{"formula": "Y₂PtAg", "sg": "#123", "case": "(110) surface plane, 5.0-Å-thick slab", "xc": "PBEsol", "remark": "doubtful", "density of states within about 0.2 eV of the Fermi energy [states/eV per atom]": 0.906}
{"formula": "LaY₃Ag₂", "sg": "#123", "xc": "vdW-DF3-opt1", "density of states within about 0.2 eV of the Fermi energy [states/eV per atom]": 1.171}
{"formula": "Rh₂B", "case": "film, in (001) orientation,, thickness ≈ 8 Å, Pd substituted for the outermost Rh", "xc": "HSE06", "density of states within about 0.2 eV of the Fermi energy [states/eV per atom]": 0.432}
{"formula": "Ti₂CoIn", "sg": "#12", "case": "(100) surface plane, 12.3-Å-thick slab", "xc": "HSE06", "density of states within about 0.2 eV of the Fermi energy [states/eV per atom]": 0.501}
{"formula": "CoFe", "sg": "Pm-3m", "case": "(110) surface, 4.0 Å film", "xc": "PBEsol", "density of states within about 0.2 eV of the Fermi energy [states/eV per atom]": 0.804, "DOS spin polarization near E_F [%]": -53.78, "largest local spin magnetic moment μ_spin [μB]": 2.796}
{"formula": "Sr₃AgIn", "case": "film, in (001) orientation,, t_film ≈ 11 Å, surface ∥ parent {110}_tet", "xc": "vdW-DF-C09", "remark": "doubtful", "density of states within about 0.2 eV of the Fermi energy [states/eV per atom]": 0.923}
{"formula": "CeRh₂Ge₂", "sg": "#139", "case": "(100) surface plane, 4.1-Å-thick slab", "xc": "HISS", "density of states within about 0.2 eV of the Fermi energy [states/eV per atom]": 0.527}
{"formula": "FeNi₄", "case": "film, in (100) orientation,, approx. thickness: 7 Å, orientation: {211} (parent cubic basis), substitution: Pt for outermost Ni", "xc": "PBEsol", "density of states within about 0.2 eV of the Fermi energy [states/eV per atom]": 1.391, "DOS spin polarization near E_F [%]": -54.87, "largest local spin magnetic moment μ_spin [μB]": 2.749}
{"formula": "Mg₅TiIr₆", "case": "film, in (001) orientation,, approx. thickness: 13 Å, orientation: {110} (parent cubic basis), substitution: Zn for outermost Mg", "xc": "SOGGA", "density of states within about 0.2 eV of the Fermi energy [states/eV per atom]": 0.499}
{"formula": "Rh₃Pt", "sg": "#139", "case": "(100) surface plane, 7.6-Å-thick slab", "xc": "vdW-DF-C09", "density of states within about 0.2 eV of the Fermi energy [states/eV per atom]": 1.785}
{"formula": "Sr2LaAg6", "case": "(10-10) film, about 14 Å thick ({11-20} on the underlying hexagonal axes), with Cd for the outermost Ag", "xc": "r2SCAN", "density of states within about 0.2 eV of the Fermi energy [states/eV per atom]": 0.633}
{"formula": "Y₄AsTe₃", "sg": "#139", "case": "(100) surface plane, 15.0-Å-thick slab", "xc": "rev-vdW-DF2", "density of states within about 0.2 eV of the Fermi energy [states/eV per atom]": 0.471}